Calculated properties

Task: estimate the r2SCAN + spin-orbit coupling result for C$_{16}$H$_{14}$O$_{2}$S (space group P-1).
Answer: valence spin splitting 0.00 meV, valence spin splitting coefficient α 0.00 eV Å, conduction spin splitting 0.00 meV and conduction spin splitting coefficient α 0.00 eV Å

Q: What does DFT (r2SCAN) give for AlB2-type gadolinium diboride?
A: The permittivity at 633 nm (ε1) is 6.6 and the permittivity at 633 nm (ε2) is 11.

Task: estimate the DFT (r2SCAN) result for Ca$_{6}$Ga$_{5}$Al (space group Cmmm).
Answer: shear modulus 27.3 GPa, Young's modulus 67.3 GPa, Poisson ratio 0.23, density 3.49 g/cm³, hydrostatic bulk modulus 41.8 GPa and universal anisotropy index 2.4

Task: estimate the r2SCAN + spin-orbit coupling result for ZrSeS (space group Pmn2$_{1}$).
Answer: valence spin splitting 0.00 meV, valence spin splitting coefficient α 0.13 eV Å and conduction spin splitting 0.00 meV

Task: estimate the r2SCAN+rVV10 result for C15H12O4 (space group P21).
Answer: electron effective mass 13.00 electron masses

Q: What does DFT (r2SCAN) give for Fe$_{5}$Co$_{6}$Ga (space group Immm)?
A: The formation energy is -0.23 eV per atom.

Task: estimate the DFT (r2SCAN) result for NiCuSn$_{2}$ (space group Pmma).
Answer: unscreened plasma energy of free electrons 5.87 eV, least unscreened plasma energy over polarisations 4.95 eV, lowest plasmon 14.17 eV, plasmonic quality −ε1/ε2 at 633 nm 0.58, sunlight absorbed by an opaque piece 30 % and daylight through a 10 nm film 25 %

Q: What does DFT (r2SCAN) give for Y6ZnIn5 (space group Cmmm)?
A: The absorption of a small sphere in water (400 to 700 nm) is 14 μm²/μm³ and the absorption of a small sphere in water (700 to 1350 nm) is 3.3 μm²/μm³.

Q: What does DFT (r2SCAN) give for PbSnWO$_{6}$ (space group P-31c)?
A: The distance to the next valence band is 1.17 eV.

Task: estimate the r2SCAN + spin-orbit coupling result for RaPb2As2 (space group R-3m).
Answer: valence spin splitting 0.00 meV, valence spin splitting coefficient α 0.00 eV Å, conduction spin splitting 0.00 meV and conduction spin splitting coefficient α 0.00 eV Å

Task: estimate the hybrid DFT (HSE06) result for TlCu$_{2}$TcCl$_{8}$ (space group P-1).
Answer: calculated band gap 0.96 eV

Q: What does DFT (r2SCAN) give for Rb$_{2}$KPuF$_{6}$ (space group P2$_{1}$/c)?
A: The magnetisation is 0.28 T.